## *Al(CH3)3Cl → *Al(CH3)3 + *Cl on RuAl(100) (Al-terminated)
harmonic transition-state theory on r²SCAN+rVV10//rev-vdW-DF2 results
remark: the same calculation in rev-vdW-DF2 missed its lab check on barriers; an adsorbate has partly split
log10(kf/s⁻¹) at 200 °C: 11.7
log10(kf/s⁻¹) at 300 °C: 11.9
log10(kf/s⁻¹) at 400 °C: 12.0

## gas-phase dissociative ionization e⁻ + V(OMe)3 → V(OMe)2 + OCH3⁺ (rearranged) + 2 e⁻
ωB97M-V//ωB97X-D3(BJ) results
remark: not checked against measurements
thermochemical reaction threshold ΔE(0 K): 10.50 eV

## HfCl4 on hydroxylated m-HfO2 (-111) with 2.3 on-top OH, 2.3 bridging OH and 2.3 co-adsorbed H2O molecules per nm², associative (non-dissociative) adsorption at 0.76 nm⁻²
HSE06-D3//r²SCAN+rVV10 results
remark: not checked against measurements; a bond of the surface opens
E_ads (negative for stable adsorption): -3.01 eV

## wurtzite Al0.67Sc0.33N with Lu on 12.5% of the cation sites, stress-free, one quasi-random Al26Sc16Lu6N48 cell, single domain
HSE results
remark: the same calculation in r2SCAN+rVV10 missed its lab check
piezoelectric charge constant d33: 38.7 pm/V
piezoelectric charge constant d31: -13.9 pm/V
piezoelectric charge constant d15: -1.8 pm/V
effective piezoelectric coefficient d33,f of a clamped film along c: 17.13 pm/V

## Si dangling bond (backed by two O and one Ge) near the interface of SiO2 on Ge(001), 1.1 Å into the amorphous SiO2 from interface 2, total charge 0, reaction: Si• + HF → Si-F + H
LC-ωPBE + transition-state theory with a kT/h prefactor results
remark: one path at one site in one model; the released atom ends up bonded, not free; not checked against measurements
log10(k_forward [s⁻¹]), ZPE included, at 125 °C: 8.5
log10(k_forward [s⁻¹]), ZPE included, at 400 °C: 10.5

## CrB-type ZrPd, crystal structure from r2SCAN, cell edges a, c, b in order of increasing length
HSE results
remark: the lattice has imaginary phonons at 295 K in one or more functionals
⟨vF⟩: 5.22 ×10⁵ m/s

## Al2O3(0001) (α phase, clean surface), ordered monolayer of the thiol C8H18S (R-SH → RS* + H*, R = octyl, H* on a surface anion), molecules packed at 5.11 per nm², 1 to a cell
BEEF-vdW on rev-vdW-DF2 geometries results
remark: not checked against measurements
ΔE_rxn per molecule (vs uncoated surface + gas, negative if favourable): -1.61 eV

## Al/Ta-codoped Hf0.5Zr0.5O2 in the antipolar Pbca phase, 12.5 cation% Al and 12.5 cation% Ta, stress-free, Hf12Zr12Al4Ta4O64 SQS supercell, one configuration
r²SCAN+rVV10 results
effective number of nearest neighbors of Ta: 6.7
mean bond length around Ta: 2.045 Å
effective number of nearest neighbors of O: 3.3
mean bond length around O: 2.095 Å